DFT results

r2SCAN meta-GGA gives rhombohedral MoPaAlO7 (space group R3m) an energy of formation of -2.92 eV per atom.
linear response in r2SCAN gives cubic Ru2NbTi (space group Fm-3m) an electron-phonon coupling λ in r2SCAN of 1.25.
r2SCAN meta-GGA predicts that SrCuAsN (space group P4/nmm) has a phonon-limited resistivity at 300 K along the best direction in r2SCAN of 13.27 μΩ cm, a ratio of the highest to the lowest resistivity by direction in r2SCAN of 13.49, a phonon-limited resistivity at 77 K by Ziman's formula in r2SCAN of 2.82 μΩ cm, a rise of the phonon-limited resistivity with temperature at 300 K of 0.38 % per K, a Drude lifetime of the electrons at 300 K in r2SCAN of 16.6 fs and a plasma energy in r2SCAN of 3.92 eV.
a constant relaxation time in r2SCAN with spin-orbit coupling predicts that CsNbI6 (space group F-43m) has a Seebeck coefficient without doping at 600 K of 49 μV/K, a Seebeck coefficient with 10²¹ electrons per cm³ at 600 K from the bands alone of -131 μV/K and a Seebeck coefficient with 10²¹ holes per cm³ at 600 K from the bands alone of 141 μV/K.
r2SCAN+U gives orthorhombic TiAlO3 (space group Pnma) a largest atomic moment of 0.75 μB, a magnetisation of 0.00 T and a lead of parallel spins over the best other order of -1 meV per magnetic atom.
DFT-LDA gives tetragonal Cd4Au3Rh (space group P4/mmm) a net moment of 0.00 μB per atom.
PBEsol+DMFT at 600 K with no U on the anions, paramagnetic predicts that FeN (space group F-43m) (double counting: following, kelvin: 600) has a paramagnet's gap by DMFT of 0.0 eV, a mass enhancement by DMFT of 1.7, an electronic heat capacity coefficient γ by DMFT, per formula unit of 6.3 mJ/(mol K²), a paramagnet's largest lasting local moment along one axis by DMFT of 0.6 μB and a largest instantaneous local moment along one axis by DMFT of 2.02 μB.
r2SCAN meta-GGA predicts that monoclinic Ga3Cu4Nb6 (space group C2/m) has a net moment of 0.00 μB per atom.